Calculated properties

r2SCAN predicts that vacancy-compensated Ca-doped ZrO₂ in the antipolar Pbca structure, 6.25% Ca on cation sites, 3.12% V_O on O sites (fully relaxed, single Zr₃₀Ca₂O₆₂ SQS) (remark: not checked against measurements) has a shortest edge of the pseudocubic cell of 5.047 Å, a middle edge of the pseudocubic cell of 5.138 Å and a longest edge of the pseudocubic cell of 5.285 Å.

LAK on r²SCAN geometries gives an O atom (bonded to 3 In and 1 Zn; 2.81 Å from the defect) (the lower in coupling of 2 such) at an O vacancy holding one H (charge +1; as H on metal; the missing O was bonded to 4 In; nearest metals In at 2.2 Å, In at 2.3 Å, In at 2.5 Å, In at 2.7 Å and Zn at 2.9 Å) in amorphous In-Zn oxide (In:Zn = 5:1) (remark: such values missed their lab check; a learned potential made the glass; the sign means little, as η is near 1) a quadrupole coupling C_Q of ¹⁷O of -2.20 MHz.

rev-vdW-DF2//r²SCAN+rVV10 predicts that the reaction N(surface) + 3/2 Cl2(g) → 3 Cl(surface) + 1/2 N2(g) on initially bare AlN(101̄0) with 3.2 N per nm² removed and 3 Cl put in place of each (0.93 nm² slab cell) (remark: not checked against measurements) has a mean reaction energy (from zero up to this coverage) of -5.72 eV.

r²SCAN+rVV10//rev-vdW-DF2 predicts that D88 Zr₅Si₃ has a formation energy of -0.89 eV/atom. In experiments on it, the formation enthalpy is -576 kJ/mol (298 K).

B2GP-PLYP-D3(BJ)//ωB97X-D3(BJ) predicts that the gas-phase dissociation SnMe3(NEt2) → SnMe3 + NEt2 (remark: not checked against measurements) has a bond dissociation energy at 0 K of 2.75 eV.

PBEsol + Boltzmann transport with a constant mean free path gives L21 CuAuZn₂ (r2SCAN lattice parameters and atomic positions) (remark: the same calculation in r2SCAN missed its lab check; the lattice has imaginary phonons at 295 K in one or more functionals) an ordinary weak-field Hall coefficient at 295 K (negative if electron-like) of 0.486 ×10⁻¹⁰ m³/C.

r2SCAN gives Zn grain boundary diffusion along the Σ9 (221)[11̄0] symmetric tilt boundary in fcc Cu (remark: this method missed its lab check) an activation energy including any defect formation (along [1-10]) of 0.94 eV, an activation energy including any defect formation (along [11-4]) of 0.97 eV, an activation energy in the easiest direction minus the bulk's of -0.97 eV and an activation energy in the easiest direction minus the bulk's, plus the segregation energy of -1.02 eV.

r²SCAN on rescaled RPBE geometries predicts that a neutral single vacancy in cubic Ni (Fm3̄m) (ferromagnetic phase) (remark: not checked against measurements; this functional tends to overestimate metals' moments) has a formation energy of 1.52 eV. When Ni (Fm-3m) is measured, the vacancy formation energy is 1.6 eV (monovacancy formation enthalpy, quenching).

ωB97X-D3(BJ) predicts that gaseous OF2⁺ (doublet, cation of: oxygen difluoride) has a O-F distance (center to ligand) of 1.301 Å and a F-O-F angle of 108 degrees.

RPBE ΔSCF on r²SCAN+rVV10 geometries predicts that a surface Ru atom (bonded to 9 Ru, and to Cl of the adsorbate; level with the adsorbate-free surface's top heavy atom; one of 6 alike) beside reacted InCl3 (split into ClIn (on Ru) and 2 × Cl (on Ru)) on pristine ruthenium (0001) substrate (adsorbed at a surface density of 0.99 × 10¹⁴ per cm²) (remark: its lab check passed, but had no case like this; other products may be lower) has a core-level Ru 3d5/2 binding energy (from the Fermi level, calibrated to one measured line) of 279.74 eV and a core-level Ru 3d5/2 binding-energy shift (relative to the substrate's own line) of -0.25 eV.

transition-state theory on ωB97M-V//r²SCAN+rVV10 predicts that the ligand transfer F* + GaCl3 → Cl* + GaFCl2, which hands Cl to a top Ga atom (originally bonded to 3 F and 2 O) on β-Ga₂O₃(010) slab with a fluorinated surface holding 11.6 F per nm² (1.37 nm² slab cell) (remark: r2SCAN+rVV10 missed its lab check on barriers; a higher saddle may lie on the way; a lower path may exist; the products lie above the transition state; the surface is metastable, as it has a lower form) has a log10 of the rate constant of crossing the barrier in s⁻¹ (from the adsorbed state, 150 °C) of 4.6, a log10 of the rate constant of crossing the barrier in s⁻¹ (from the adsorbed state, 250 °C) of 6.2 and a log10 of the rate constant of crossing the barrier in s⁻¹ (from the adsorbed state, 350 °C) of 7.3.

ωB97M-V/SMD//B3LYP-D4 with no outer waters predicts that the [WO₂(C₆H₅O)(OH)(H₂O)₂] species in an aqueous medium (distorted octahedral, singlet, ligand bound by 1 phenolic O; ligand, in any protonation state: phenolate) has a Wiberg bond order from W to the ligand's phenolic O of 0.69, a lowest Wiberg bond order from W to oxo of 1.63, a highest Wiberg bond order from W to oxo of 1.67, a Wiberg bond order from W to hydroxide of 0.77, a lowest Wiberg bond order from W to water of 0.20 and a highest Wiberg bond order from W to water of 0.21.

HISS predicts that regular Ga–O bond near the interface between amorphous InGa₃Zn₂O₈ and amorphous HfO₂ on top of it (1.6 Å into the amorphous InGa3Zn2O8 from interface 2, total charge 0, reaction: among the atoms of Ga-O + H2, a step that breaks Ga-O, In-O, In-O, Hf-O, Hf-H and H-H and forms In-H, O-Hf and O-H) (remark: one path at one site in one model; the products have a lower arrangement; not checked against measurements) has an energy of the final state relative to the neutral site alone and H2 in the gas of 1.62 eV.

harmonic transition-state theory on rev-vdW-DF2 gives *CH₂CH → *CH₂ + *CH on the Si-terminated (112) facet of tetragonal-phase WSi₂ (remark: this method missed its lab check on barriers; the surface itself rearranges) a log10 of the forward rate constant in s⁻¹ (200 °C) of 5.0, a log10 of the forward rate constant in s⁻¹ (300 °C) of 6.5, a log10 of the forward rate constant in s⁻¹ (400 °C) of 7.5 and a log10 of the backward rate constant in s⁻¹ (300 °C, per site at unit coverages) of 3.0.

DD-RSH-CAM gives Re on Sc's site in ScAl7N8 (Cm) (an ordered alloy) (remark: spin-orbit coupling matters here, and is left out; less sure for a partly filled d or f shell; the carriers may be the host's own; a charge may not be stable) a transition level above valence band (+4/+3) of 0.74 eV and a transition level below conduction band (+4/+3) of 5.27 eV.

HSE06-D3(BJ)//r²SCAN+rVV10 predicts that the reaction O-H* + MoO2(acac)2 → O-MoO(OH)(acac)2* (MoO2(acac)2 = bis(acetylacetonato)dioxomolybdenum) on amorphous WO₃ with 4.1 OH/nm² (model of the native oxide on W) (in-plane cell area 1.46 nm²) (remark: not checked against measurements; one patch of a glass that a learned potential made) has a reaction energy (from the separated reactants to the adsorbed products) of -0.76 eV.

collision-limit rate theory on r²SCAN-D4//ωB97X-D3(BJ) gives the exchange reaction HfI₄(g) + Al(CH₃)₂Cl(g) → HfClI₃(g) + Al(CH₃)₂I(g) (remark: not checked against measurements; no saddle was found, and the real rate may be far lower) a log10 of an upper bound on the rate constant in cm³ molecule⁻¹ s⁻¹ (100 °C, high-pressure limit) of -9.6, a log10 of an upper bound on the rate constant in cm³ molecule⁻¹ s⁻¹ (200 °C, high-pressure limit) of -9.6, a log10 of an upper bound on the rate constant in cm³ molecule⁻¹ s⁻¹ (300 °C, high-pressure limit) of -9.5 and a log10 of an upper bound on the rate constant in cm³ molecule⁻¹ s⁻¹ (400 °C, high-pressure limit) of -9.5.

r²SCAN-D4//ωB97M-V gives the gas-phase reaction Te(OtBu)2 + H2O → Te(OH)(OtBu) + tBuOH (remark: not checked against measurements; the barrier from the reactants' complex may be much higher) an activation enthalpy at 298 K (one step, from separated reactants) of 44.7 kJ/mol.

r2SCAN gives an O atom (bonded to 1 Ga and 3 Zn; 3.90 Å from the defect) at interstitial H (charge -1; as a hydroxyl; nearest metals Zn at 2.3 Å, Zn at 2.4 Å, In at 2.5 Å, Ga at 2.6 Å and Ga at 2.8 Å) in amorphous In-Ga-Zn-O (In:Ga:Zn = 1:1:2) (remark: such values missed their lab check; a learned potential made the glass; it may ionize in a larger cell; metals trap two of the electrons, and in HSE06 such forms are almost never as stable as charge +1) a quadrupole coupling C_Q of ¹⁷O of -3.88 MHz and a field-gradient asymmetry η of 0.66.

PBEsol ΔSCF on r²SCAN+rVV10 geometries gives an O atom (in O2; bonded to O, and to Si of the surface) of reacted O3 (split into O (on Si) and O2 (on Ge and Si)) on Si0.5Ge0.5(100)-(2×1), with one H on each dimer atom (coverage 0.82 per nm²) (remark: not checked against measurements; one random arrangement of the alloy; other products may be lower; less sure, as electrons probably drifted into a level that the hole pulls down) a core-level O 1s binding-energy shift (relative to O bonded to 2 O in gaseous O3) of -10.17 eV.

r²SCAN+rVV10 predicts that the removal of one surface atom as RuH(g) on RuAl(110) surface carrying 16.0 adsorbed hydrogen atoms per nm², with no adsorbates beforehand (1.00 nm² slab cell) (remark: not checked against measurements; an upper bound; r2SCAN+rVV10's magnetism here may be an artefact) has a removal energy (at the easiest site found, with any ligands taken from the surface) of 6.97 eV.

PBE0-D3(BJ)//ωB97X-D3(BJ) gives the gas-phase dissociative ionization e⁻ + SiH(OMe) → Si(OMe) + H⁺ + 2 e⁻ (remark: not checked against measurements) a thermochemical threshold energy at 0 K of 16.65 eV.

r2SCAN predicts that hydrogen in an interstitial position in cubic IrAl (Pm3̄m) (ground-state configuration, H adjacent to 2 Ir and 4 Al) (remark: the real crystal is probably full of vacancies, unlike this ideal one) has a vibrational energy ħω of H in the fixed host (lowest of three modes) of 86 meV, a vibrational energy ħω of H in the fixed host (middle of three modes) of 86 meV and a vibrational energy ħω of H in the fixed host (highest of three modes) of 218 meV.

r²SCAN+rVV10 gives TiI₄ on amorphous SiO₂ with 4.1 OH/nm² (adsorbed as the whole molecule, 0.69 per square nanometre) (remark: one small patch, and a learned potential made the glass; the surface is metastable, as it has a lower form) a shortest bond from adsorbate Ti to surface O of 2.21 Å, a shortest hydrogen bond (O-H···I, from the surface's H to the acceptor) of 2.67 Å and a largest change in I-Ti bond length on adsorption of 0.176 Å.

PBEsol gives Hf₀.₅Zr₀.₅O₂:In (Pca2₁, 18.8% cation-site substitution, 4.69% of O sites vacant for charge balance) (zero stress, single Hf₁₃Zr₁₃In₆O₆₁ SQS, lowest-energy unconstrained switching path found, 32 f.u. reversed) (remark: not checked against measurements; the polar phase is strongly distorted; a more distorted form of the stress-free polar phase is lower; its saddle is one of uniform reversal) a switching barrier of 34.7 meV per formula unit.

PBE0-D3(BJ)//ωB97X-D3(BJ) gives the splitting of a free NH₃ molecule into neutral NH₂ and H fragments (remark: not checked against measurements) a bond dissociation energy at 0 K of 4.41 eV.

RPBE gives Si at the coincidence interface of Al(111) with Ti-terminated TiN(111) (one solute atom per 0.90 nm², matched at 13:12 surface cells, rotated by 16.1°, TiN strained by -1.7% and -1.7%) (remark: the same calculation in r2SCAN missed its lab check; an idealized interface, with no sites tried inside the TiN; the fracture surfaces are metastable; the conductor would break within itself first) a Rice-Wang change in the work of separation per solute atom (negative if embrittling) (solute on the TiN fracture surface) of -0.39 eV.

LDA predicts that tetragonal (P42/nmc) Hf₀.₅Zr₀.₅O₂ doped with 6.25 at.% Ge (cation basis) (on a (111) polar-phase template at +3% epitaxial strain, in its own energetically favored orientation, one Hf₁₅Zr₁₅Ge₂O₆₄ quasirandom configuration) (remark: not checked against measurements; the tetragonal cell is distorted, and is tetragonal only on average) has a mean optical permittivity of 5.24.

B2GP-PLYP-D3(BJ)//ωB97X-D3(BJ) predicts that the gas-phase dissociative ionization e⁻ + In(SH)3 → In(SH)2 + SH⁺ + 2 e⁻ (remark: not checked against measurements) has a thermochemical threshold energy at 0 K of 13.30 eV.

DD-PBE0 on HSE06 geometries gives silicon on the zirconium site in baddeleyite (ZrO₂) (charge +1, spin 1/2, about C1 symmetry, nucleus: Zr with 7 O at 2.03 to 2.29 Å, 2.12 Å from the atom with the most spin) (remark: the isotropic part lacks core polarization) an axial ⁹¹Zr hyperfine coupling b (A∥ = a + 2b) of 0.60 MHz.

PBEsol ΔSCF on HSE06 geometries predicts that an O atom (bonded to 2 Si at 1.63 to 1.66 Å with an angle of 130°; 3.4 Å from the defect's centre; 0.8 Å into the amorphous SiO2 from the interface) at a Si dangling bond (backed by two Si and one Ge) (charge 0; spin moment 1 μB; 0.8 Å into the Si0.5Ge0.5 from the interface) in a stack of Si₀.₅Ge₀.₅(001)/SiO₂ heterostructure with the Si₀.₅Ge₀.₅ epitaxially strained to Si (remark: atoms' shifts narrowly missed their lab check; one small model of the interface; the alloy is an ordered stand-in; the mean of any spin-split line) has a core-level O 1s binding-energy shift (relative to the mean line inside the amorphous SiO2 without the defect) of -1.19 eV.

r²SCAN+rVV10//rev-vdW-DF2 predicts that NiP3 (Im-3) (remark: not checked against measurements) has a formation energy (from solid Ni and black phosphorus) of -0.35 eV/atom.